Calculations on hexagonal YTa7O19 (space group P-6c2) (under biaxial strain of +0.5% in the (0001) plane) with PET-OMAD-S+D3(BJ) (machine-learned potential) yield an energy relative to the unstrained cell of 0.820 meV/atom and a mean in-plane stress, positive in tension of 2.148 GPa.

With GW (G0W0 from PBEsol), we obtain for triclinic C7H6N4Se3 (space group P-1) a calculated smallest direct gap of 3.375 eV.

With SOGGA, we obtain for cubic HfNi4Zn (space group F-43m) a volume of 12 Å³/atom.

Calculations on trigonal ZrS2O6 (space group P-3m1) with DD-RSH-CAM yield a calculated smallest direct gap of 6.862 eV and a median energy of the optical transitions of 12.10 eV.

Calculations on cubic Pt7Al (space group Fm-3m) (uniaxial strain ∥ [111]: +3%, transverse dimensions constant) with GFN1-xTB (tight binding) yield an energy relative to the unstrained cell of 9.325 meV/atom and a uniaxial stress, positive in tension of 5.805 GPa.

With DFT (LDA), we obtain for PtNi4In (space group P-6m2) (remark: doubtful: the smearing may have much effect on the result) a net magnetic moment of 0.0 μB/atom.

With rev-vdW-DF2, we obtain for Sc2AlInS6 (space group Cm) a volume of 21 Å³/atom.

Calculations on La4PTe3 (space group R-3m) with PET-OMat-S (machine-learned potential) yield a formation energy of -1.6 eV/atom.

With MS-PBEl, we obtain for tetragonal Fe2TlS2 (space group I4/mmm) a calculated band gap of 0.0 eV.

With DFT-r2SCAN, we obtain for BiO2 (space group I41/amd) a formation energy of -1.0 eV/atom.

Calculations on rosiaite (PbSb2O6) ((0001) biaxial strain, ε∥ = -4.5%, ε⊥ = 0) with DFT-PBEsol yield a hole mass (harmonic mean over directions) of 0.608 m_e, an energy relative to the unstrained cell of 71.37 meV/atom and a mean in-plane stress, positive in tension of -18.58 GPa.

Calculations on trigonal HfWSi2C4 (space group P3m1) (30% unlike-species pairs, P3m1 ordering) with DFT-PBEsol yield a formation energy of 0.1 eV/atom.